[r2SCAN] rhombohedral gallium tin oxide GaSnO2 [R-3m, #166]: bulk modulus = 147 GPa
[r2SCAN] monoclinic intermetallic Sr2ZnSn2 [C2/m, #12]: states at the Fermi level = 0.096 per eV per atom
[r2SCAN] monoclinic lanthanum gallium americium oxide La3Ga4AmO12 [Pm, #6]: mean electron effective mass = 10.00 electron masses
[r2SCAN] tetragonal barium palladium platinum arsenide Ba2PdPt3As4 [P-4m2, #115]: nearest neighbours (Pt–As) = 2.54 Å, nearest neighbours (Pd–As) = 2.62 Å, nearest neighbours (Ba–As) = 3.39 Å